Simulation summary

IrPtNi₂Al₄ (R3̄m, no. 166); PET-OMat-S (machine-learned potential); volume per atom 13.3 Å³ per atom
Zr₄WGe₃ (I4/mcm, no. 140); vdW-DF3-opt1; volume per atom 18.1 Å³ per atom
In₅GaP₃Sb₃ (P3m1, no. 156); AM05; volume per atom 29.1 Å³ per atom
Zr₂NiS₄ (Cm, no. 8), ε_[010] = -4.5%, uniaxial; DFT (PBEsol); volume per atom 18.1 Å³ per atom